DFT-PBEsol predicts that VNbHf2O8F2 in Cm (under an applied pressure of 4 GPa) (remark: doubtful) has a hole eff. mass (directional harmonic avg.) of 6.985 m0.

DFT-r2SCAN predicts that AlGaInScS6 in R3 has a hole eff. mass (directional harmonic avg.) of 0.528 m0, a Hill shear modulus of 31.98 GPa, an E_VRH of 83.70 GPa, an elastic constant C11 of 131.8 GPa and an elastic constant C12 of 60.40 GPa.